{"formula": "SnSiO4", "sg": "I41/amd, #141", "xc": "PBE", "formation energy [eV/atom]": -2.00}